Simulation summary

Q: What does r2SCAN give for VPd5Cu4 [#123]?
A: The lattice constant a is 3.027 Å, the lattice constant c is 14.70 Å, the density is 10.32 g/cm³, the mean distance to the nearest neighbour is 2.588 Å and the shortest distance between two atoms is 2.569 Å.

Q: What does WC give for SnSO [P213] (remark: doubtful)?
A: The extinction coefficient at 589 nm is 0.675.